Computed values

At the r²SCAN level, CuGaSi2O6 [C2/c, No. 15] shows a ρ of 4.56 g/cm^3, an energy relative to the most stable decomposition products of 111 meV/atom and an E_coh of 5.62 eV/atom.
At the r²SCAN level, HfMo7N12 [Cm, No. 8] shows a ρ of 7.50 g/cm^3, an energy relative to the most stable decomposition products of 44 meV/atom, an E_coh of 5.80 eV/atom and a DOS at the Fermi level of 0.21 per eV per atom.